DFT results

compound  symmetry  theory  bulk modulus [GPa]
Mn4Co5Ni  P4/mmm  PET-OMat-S (machine-learned potential)  167